Calculated properties

luzonite Ga3AlAs4 (space group P-43m), C on Ga's site, an ordered alloy by DD-RSH-CAM (remark: this method missed its lab check) -> max. stable charge state q 1 e, lowest stable charge state q -1 e
cubic CuPd (space group Pm3̄m), under [111] uniaxial tensile stress by r2SCAN meta-GGA (remark: past the first instability in r2SCAN) -> elastic strain energy per atom under a tensile strain of 10% 67.9 meV per atom, elastic strain energy per atom under a tensile strain of 12.5% 97.2 meV per atom, elastic strain energy per atom under a tensile strain of 15% 128.2 meV per atom, elastic strain energy per atom under a tensile strain of 17.5% 159.9 meV per atom, elastic strain energy per atom under a tensile strain of 20% 191.6 meV per atom, elastic strain energy per atom under a tensile strain of 22.5% 222.6 meV per atom
cation–anion co-doped tetragonal Hf₀.₅Zr₀.₅O₂ (P42/nmc) with Y on 12.5% of cation sites and F on 6.25% of anion sites, cell and ions relaxed to zero stress, single Hf₁₄Zr₁₄Y₄O₆₀F₄ SQS cell by r2SCAN meta-GGA (remark: the same calculation in r2SCAN+rVV10 missed its lab check; the tetragonal cell is distorted, and is tetragonal only on average; the cell is held, and may deform if free; linear only in small fields; functionals disagree widely) -> average low-frequency dielectric constant at constant strain 45.0, lowest principal static κ at fixed strain 19.5, intermediate principal value of the clamped static dielectric tensor 56.2, highest principal static relative permittivity at constant strain 59.3
(Zn, Sn)-codoped w-GaN with Zn on 12.5% and Sn on 12.5% of cation sites, stress-free, single Ga₃₆Zn₆Sn₆N₄₈ special quasirandom structure, collective polarization reversal through the hexagonal-BN-like intermediate by DFT-LDA (remark: the same calculation in r2SCAN+rVV10 missed its lab check; real films switch at far lower fields) -> E_c (intrinsic, max. path slope, forward) 32.8 MV/cm, theoretical intrinsic coercivity from the steepest slope of the polarization-reversal path, backward 32.6 MV/cm